{"compound": "O₃Tl₄", "system": "2D sheet, +1% biaxial strain in its plane", "method": "DFT-PBEsol", "nearest-neighbor distance averaged over all atoms [Å]": 2.349, "thickness excluding van der Waals radii [Å]": 7.435, "d_min(O–first shell) [Å]": 2.220, "longest O bond length in the first coordination shell [Å]": 2.820}
{"compound": "rhombohedral Ag₃AuIn", "space_group": "R3m, No. 160", "system": "+3% biaxial strain in the (0001) plane, other dimensions held", "method": "DFT (LDA)", "computed band gap [eV]": 0.00}
{"compound": "Cd2GaIn3O8", "space_group": "R-3m", "method": "HSE06@PBE", "computed band gap [eV]": 2.46}
{"compound": "TiFeCoPt", "space_group": "P4mm", "method": "DFT-PBE", "average DOS within approximately ±0.2 eV of the Fermi level [states/eV per atom]": 0.919, "average Fermi velocity [10⁵ m/s]": 2.112, "spin polarization P close to the Fermi level [%]": -69.14, "maximum atom-resolved spin moment [Bohr magnetons]": 2.220}
{"compound": "Br₆GdY", "system": "2D sheet, -1% biaxial strain in its plane", "method": "DFT-PBE", "electron affinity (EA) [eV]": 5.17}
{"compound": "rhombohedral ordered Ge₀.₄Sn₀.₆", "space_group": "R3̄m, No. 166", "method": "GFN1-xTB (tight binding)", "volume per atom [A^3/atom]": 29.5}
{"compound": "orthorhombic N₃Sc₂Y", "space_group": "Immm, No. 71", "method": "rev-vdW-DF2", "shear modulus (VRH average) [GPa]": 141.9, "isotropic Young's modulus in the Voigt–Reuss–Hill (VRH) scheme [GPa]": 340.5, "isotropic Poisson ratio (VRH)": 0.200, "isotropic aggregate V_P [km/s]": 8.790, "transverse elastic wave velocity in the polycrystal [km/s]": 5.384, "Debye temperature from elastic wave velocities [K]": 762.8}
{"compound": "hexagonal Sc₅Sn₃", "space_group": "P6₃/mcm, No. 193", "method": "DFT-PBE", "E_f [eV atom⁻¹]": -0.68}
{"compound": "monoclinic PtS₄Zr", "space_group": "P2/m, No. 10", "method": "PET-OMAD-S+D3(BJ) (machine-learned potential)", "remark": "without LO-TO splitting", "highest-frequency Γ mode without LO–TO splitting [1/cm]": 352}
{"compound": "CdZn7S8", "space_group": "P3m1", "method": "PW91", "computed smallest direct gap [eV]": 1.516}
{"compound": "hexagonal Na₂O₄Os", "space_group": "P6̄2m, No. 189", "method": "GLLB-SC", "electron effective mass m* [m_0]": 8.55}
{"compound": "rhombohedral Al₂As₄Ga₃Sb", "space_group": "R3m, No. 160", "method": "DFT-PBE", "lattice constant a [Å]": 4.125, "cell parameter along the c axis [Å]": 50.60, "density [g/cm3]": 4.573, "nearest-neighbor distance averaged over all atoms [Å]": 2.502}
{"compound": "tetragonal NbO₈Si₂Y", "space_group": "I4̄, No. 82", "method": "SevenNet-l3i5 (machine-learned potential)", "E_f [eV atom⁻¹]": -2.80}
{"compound": "zinc-blende AlP", "method": "DFT (LDA)", "shear modulus (VRH average) [GPa]": 47.02, "isotropic Young's modulus in the Voigt–Reuss–Hill (VRH) scheme [GPa]": 120.1, "C11 [GPa]": 131.7, "C12 [GPa]": 68.55, "C44 [GPa]": 61.39}
{"compound": "tetragonal CaHf₂O₆Sr", "space_group": "P4/mmm, No. 123", "system": "at 2 GPa", "method": "DFT (LDA)", "volume per atom [A^3/atom]": 13.1}
{"compound": "MoTe₂", "system": "2D sheet", "method": "DFT-PBE", "E_f [eV atom⁻¹]": -0.19}